DFT results

| Compound | Space group | experimental value | Functional | Remark | Formation enthalpy [eV atom⁻¹] |
|---|---|---|---|---|---|
| HfGeTa2O8 | Pmm2, orthorhombic | - | r2SCAN | doubtful: it includes the strain energy of another functional's geometry | -2.7 |
| SiIn | I-4m2, tetragonal | - | PET-MAD-S 1.6 (machine-learned potential) | - | 0.4 |
| HfMn4Al8 | I4/mmm | - | r2SCAN | doubtful: it includes the strain energy of another functional's geometry | -0.2 |
| LuAg2 | I4/mmm | - | r2SCAN | doubtful: it includes the strain energy of another functional's geometry | -0.3 |
| TiSiC2 | P63mc | - | PBE | - | -0.1 |
| Au2FI | Amm2, orthorhombic | - | PBE+D3(BJ) | - | -0.3 |
| BaSi2 | P6/mmm, hexagonal | BaSi2 (Pnma): formation enthalpy -36.6 kcal/mol (298 K) | PBE+D3(BJ) | - | -0.4 |
| Nb2CSi | R-3m, rhombohedral | - | PBEsol | doubtful: it includes the strain energy of another functional's geometry | -0.5 |
| Ru2BiTiO6 | R3, rhombohedral | - | LAK | doubtful: it includes the strain energy of another functional's geometry | -1.7 |
| In2Co2AuNi | P3m1, trigonal | - | WC | - | 0.1 |
| BiCo3InS2 | R-3m, rhombohedral | - | PBE | doubtful: it includes the strain energy of another functional's geometry | -0.2 |
| WSnK2O6 | Fm-3m, cubic | - | r2SCAN | - | -2.2 |
| NiPt3Hf4Ge4 | R3m, rhombohedral | - | r2SCAN | - | -1.0 |
| ZnMg3O4 | C2/c, monoclinic | - | LDA | - | -2.8 |
| Sn2SbAuSe5 | P3m1 | - | r2SCAN | doubtful: it includes the strain energy of another functional's geometry | -0.2 |
| CdNa2GeO4 | Pmm2, orthorhombic | - | MACE-MPA-0 (machine-learned potential) | - | -1.5 |
| VNbSi4 | P2, monoclinic | - | PBE | - | -0.5 |
| GeZnSeTe | P-6m2, hexagonal | - | MACE-MPA-0 (machine-learned potential) | doubtful: it includes the strain energy of another functional's geometry | -0.1 |
| HfZrSi3Ge | Cm | - | revTPSS | doubtful: it includes the strain energy of another functional's geometry | -0.7 |
| La2AgCuSb4 | P-4m2 | - | MACE-MPA-0 (machine-learned potential) | - | -0.7 |
| MnBaAsCl | Cm, monoclinic | - | rev-vdW-DF2 | - | -1.1 |
| NbTi3 | Amm2, orthorhombic | - | PET-OMAD-S (machine-learned potential) | - | 0.0 |
| VWSi2 | Pmmm | - | PET-MAD-S 1.6 (machine-learned potential) | - | -0.1 |
| Ga2PAs | Pmn21, orthorhombic | - | LDA | - | -0.3 |